DFT results

HISS predicts that Hg2ZnSeTe2 (I-4m2) has a computed band gap of 0.80 eV.

rVV10 predicts that Ti5S2Se6Te2 (P3m1) (+2% (0001) biaxial strain) has a volume of 23.6 Å³ per atom.

optB88-vdW predicts that Al2SeSH2 (P1) has a volume of 20.2 Å³ per atom.

r²SCAN predicts that KNaMg2Ge4O10F2 (C2/m) has a density of 3.708 g/cm³, a mean distance to the nearest neighbour of 1.873 Å, a lattice constant a of 5.481 Å, a lattice constant b of 9.368 Å, a lattice constant c of 10.67 Å and a β of the conventional cell of 101.6 °.

HSE06 gives Mo2C (P-3m1) a lowest optical phonon at the zone centre (negative if imaginary) of 203.3 cm⁻¹.

GAM predicts that Cr2Tl (I4/mmm) has a density of states within about 0.2 eV of the Fermi level of 1.074 states/eV per atom and a mean Fermi velocity of 2.434 10⁵ m/s.

BEEF-vdW gives Ba2CdAl2O6 (C2/m) a mean electron effective mass of 0.36 electron masses.

r²SCAN gives YAgSeS (P3m1) a formation energy of -1.50 eV per atom.

r²SCAN gives GdCuO2 (P6_3/mmc) (under 3 GPa) a lowest optical phonon at the zone centre (negative if imaginary) of 24.43 cm⁻¹.

rVV10 gives TiTa3 (Immm) (under 8 GPa) a density of states within about 0.2 eV of the Fermi level of 1.662 states/eV per atom and a mean Fermi velocity of 3.432 10⁵ m/s.

optB88-vdW predicts that InGa3P2As2 (P3m1) (under 1 GPa) has a volume of 23.6 Å³ per atom.

LDA predicts that PtAgCu3 (Cm) has a volume of 12.9 Å³ per atom.

PBEsol+D3 gives HgZn5S4Te2 (Cm) (remark: doubtful: it includes the strain energy of another functional's geometry) a formation energy of -0.45 eV per atom.

r²SCAN predicts that ordered Cs0.75Rb0.25Cl (Cmmm) (remark: without LO-TO splitting) has a highest zone-center phonon frequency of 143 cm⁻¹.

HISS predicts that L21 MnPd2In has a lowest optical phonon at the zone centre (negative if imaginary) of 113.0 cm⁻¹.

LAK predicts that NaCaCoH6 (F-43m) has a volume of 9.4 Å³ per atom.